| Compound | Space group | Theory | Density of states within about 0.4 eV of the Fermi energy [states/eV per atom] |
|---|---|---|---|
| ZrTi4N5 | Immm | DFT (PBE) | 0.429 |